{"formula": "reaction Ni(dmap)2* + H* → Ni(dmap)* + Hdmap* on Ni/Si-terminated NiSi(111) precovered with 2.6 H per nm²", "case": "1.54 nm² cell, Hdmap: 1-dimethylamino-2-propanol, dmap: 1-dimethylamino-2-propoxide", "xc": "rev-vdW-DF2", "remark": "the barrier may be far too high, as the path may not begin at the reactant's lowest pose; the barrier may be too low, as DFT didn't follow the whole path", "dTS(Ni-O), breaking bond [angstrom]": 1.88, "O-H bond length in the transition state (forming bond) [angstrom]": 1.57, "magnitude of the TS imaginary frequency with the slab atoms held fixed [cm-1]": 691, "net charge on the adsorbate at the saddle point (Bader partitioning) [e]": -0.79, "change in forward activation energy on including zero-point energy [eV]": -0.10}
{"formula": "Cu (copper)", "sg": "Fm3̄m", "case": "Co solute atom at the (100) surface, Co adsorbed on the terrace of unreconstructed stepped (9 1̄ 1), with 11.4 Å terraces and step edges parallel to [011], one adatom every 7.6 Å along the step direction", "xc": "PBEsol", "perpendicular distance d⊥ above the bulk-terminated terrace [angstrom]": 1.43, "shortest Co-Cu interatomic distance [angstrom]": 2.33}
{"formula": "ZrO2", "sg": "Pca21", "case": "interstitial Fe, in the growth that favours it most, with chemical potentials relative to the elements of 0 eV for Fe", "xc": "r2SCAN with HSE06 band edges", "remark": "a lower state may be missing; not checked against measurements", "defect formation energy of the +4 charge state for EF at the valence band edge [eV]": -6.00, "defect formation energy of the +3 charge state for EF at the valence band edge [eV]": -4.85, "defect formation energy of the +2 charge state for EF at the valence band edge [eV]": -2.71, "defect formation energy of the +1 charge state for EF at the valence band edge [eV]": 0.16, "defect formation energy of the 0 charge state for EF at the valence band edge [eV]": 4.21, "defect formation energy of the -1 charge state for EF at the valence band edge [eV]": 8.39}
{"formula": "α-cristobalite SiO2(101) with 4.9 single silanols per nm²", "case": "gain peak (mostly the O-H stretch of OH bonded to Si; the higher in wavenumber of 2 such) in the infrared difference spectrum (after less before, reacting groups only, field normal to the surface, 20 cm-1 line width) of the step Zn-O-H* + HfCl4 → Zn-O-HfCl3* + HCl (earlier: ZnMe2 binds at O-H and loses Me as CH4, then H2O replaces the grafted group's Me with OH, releasing CH4), 1.6 nm² cell", "xc": "r2SCAN+rVV10", "remark": "not checked against measurements; the product may have lower forms", "integrated absorption intensity A gained per cell, as for one IR line of equal height [km/mol]": 39}
{"formula": "dissociation of adsorbed SiH₂I into SiH₂* and I* on Si-terminated Mo₅Si₃(110)", "xc": "RPBE//rev-vdW-DF2", "transition-state energy relative to the adsorbed reactant [eV]": 0.54}
{"formula": "bare TiO₂(101) in the anatase structure", "case": "reaction H2O → OH* + H* (dissociative adsorption), 1.16 nm² supercell", "xc": "rev-vdW-DF2//r2SCAN+rVV10", "remark": "r2SCAN+rVV10 missed its lab check on barriers", "activation energy Ea measured from the adsorbed state [eV]": 0.56, "relative energy of the TS (separated reactants = 0) [eV]": -0.35, "reverse activation energy [eV]": 0.17}
{"formula": "amorphous InGaZnO_x (In/Ga/Zn molar ratio 1/4/1)", "case": "O atom (bonded to 2 Ga and 1 Zn; to 2 Ga without the defect; 3.26 Å from the defect) at interstitial H (charge -1; as a hydroxyl; nearest metals Ga at 2.2 Å, Ga at 2.7 Å, Ga at 2.7 Å, Ga at 2.8 Å and In at 3.0 Å)", "xc": "LAK on r2SCAN geometries", "remark": "such values missed their lab check; a learned potential made the glass; metals trap two of the electrons, and in HSE06 such forms are almost never as stable as charge +1; includes a lasting rearrangement of the glass", "¹⁷O C_Q [MHz]": 4.76}
{"formula": "amorphous In-Ga mixed oxide with a molar In-to-Ga ratio of 1:5", "case": "Ga atom (neighbours O at 1.86, 1.90, 1.91 and 1.97 Å; nearest metal Ga at 2.79 Å; 1.82 Å from the defect) at an O vacancy with one H 3.0 Å away (charge 0; as H on metal; the missing O was bonded to 3 Ga; the metals nearest to the vacant site are Ga at 1.6 Å, Ga at 1.8 Å, Ga at 2.2 Å, Ga at 3.5 Å and Ga at 3.5 Å)", "xc": "r2SCAN", "remark": "not checked against measurements; a learned potential made the glass; this method's Ga and In couplings were 30 to 70% too small in two measured radicals; the isotropic part lacks core polarization; this form is never the stable one in HSE06", "isotropic average Tr(A)/3 of the ⁶⁹Ga hyperfine tensor [MHz]": 396, "⁶⁹Ga hyperfine tensor eigenvalue closest to zero [MHz]": 371, "⁶⁹Ga hyperfine coupling Ayy (intermediate-magnitude principal value) [MHz]": 376, "largest-magnitude ⁶⁹Ga A-tensor principal component [MHz]": 440}
{"formula": "2H-MoSe₂ (space group P63/mmc) with Br replacing 2.08% of the Se atoms (6.7×10²⁰ cm⁻³)", "case": "bulk layered material, ordered neutral dopants, lattice constants fixed at pristine r2SCAN+rVV10 values, SOC neglected", "xc": "LAK on r2SCAN+rVV10 geometries", "remark": "the same calculation in HSE06 missed its lab check", "computed host band gap change from the same number of free electrons alone (jellium countercharge, no dopant atoms) [eV]": 0.000}
{"formula": "amorphous InGaZnO_x (In/Ga/Zn molar ratio 4/1/1)", "case": "Ga atom (bonded to 4 O; 2.78 Å from the defect) at interstitial H (charge -1; as H on metal; nearest metals Zn at 1.7 Å, In at 1.8 Å, Ga at 2.8 Å, In at 3.3 Å and In at 3.4 Å)", "xc": "r2SCAN", "remark": "such values missed their lab check; a learned potential made the glass; usually not the lowest form at this charge", "⁷¹Ga quadrupole coupling C_Q (eQV_zz/h) [MHz]": 10.8, "electric field gradient asymmetry parameter": 0.47}
{"formula": "proton dissociation step [Pt(C₂H₃N₃)(H₂O)₃]^2+ <=> [Pt(C₂H₃N₃)(OH)(H₂O)₂]^+ + H^+ in water", "case": "ligand, in any protonation state: 1,2,4-triazole", "xc": "r2SCAN-D4/SMD//B3LYP-D4 with no outer waters and a literature proton hydration energy", "remark": "the same calculation in ωB97M-V/SMD missed its lab check; the method's mean absolute error on like measurements is 4.0 log units", "ionisation constant pKa at 25 °C": -1.9}
{"formula": "amorphous In-Zn mixed oxide with a molar In-to-Zn ratio of 1:5", "case": "O atom (bonded to 4 Zn; 2.84 Å from the defect) at an O vacancy holding one H (charge +1; as H on metal; the missing O was bonded to 4 Zn; nearest metals Zn at 1.9 Å, Zn at 2.0 Å, Zn at 2.0 Å, Zn at 2.6 Å and In at 3.0 Å)", "xc": "HSE06 on r2SCAN geometries", "remark": "such values missed their lab check; a learned potential made the glass", "¹⁷O C_Q [MHz]": 4.28}